DFT results

Task: estimate the LAK result for GeC (space group R3m).
Answer: me* 0.45 m₀

Task: estimate the HSE result for NaCd₂InS₄ (space group Pmm2, no. 25).
Answer: computed energy gap 1.69 eV